compound	space group	functional	V/N [Å³/atom]
BaTbMn2O5	P4/nmm	r2SCAN+U	13.1
ZrTi2SnC	P4/mmm	r2SCAN meta-GGA	16.6
VNi7Sb2As2	I4/mmm	r2SCAN meta-GGA	15.1
Ca3Sc2TaN6	C2/m	r2SCAN meta-GGA	12.6
CaLa12Co6	Im-3	r2SCAN meta-GGA	29.2
ZrPdAgZn	F-43m	r2SCAN meta-GGA	17.0
Mg2TiRh3	Cmmm	r2SCAN meta-GGA	14.6
Nb6CoGa	Pm-3	r2SCAN meta-GGA	16.7
La2Pt6ZnP	Pmmn	r2SCAN meta-GGA	19.7
Cs3NaPt2(CN)8·3H2O	C2/c	r2SCAN+rVV10	15.7
VZn2In	P4/mmm	r2SCAN meta-GGA	16.0
AgAm5S8	I-4	r2SCAN meta-GGA	21.5
Ni2HfSe3	P21/m	r2SCAN+rVV10	20.3
tetragonal GeAs	-	r2SCAN meta-GGA	20.4
HfNb2Cr8Al	R3m	r2SCAN meta-GGA	13.7
KBi4S6	Cmcm	r2SCAN+rVV10	26.3
KCuF6	C2/m	r2SCAN meta-GGA	14.1
Pd8Al2Ge	Immm	r2SCAN meta-GGA	14.9
Na2RhCuH6	P-3m1	r2SCAN meta-GGA	11.1
NaW2O2F9	P2/c	r2SCAN+rVV10	14.7
Na4Yb2GeP4	Cc	r2SCAN meta-GGA	22.7
TiNbAlC	P-3m1	r2SCAN meta-GGA	14.2
FrAgHfTe3	P21/m	r2SCAN+rVV10	34.5
La3SiSb	Cmmm	r2SCAN+rVV10	30.7